Simulation summary

r2SCAN gives Li₂PbGeS₄ in I4̄2m, #121 a volume of 21 Å³/atom.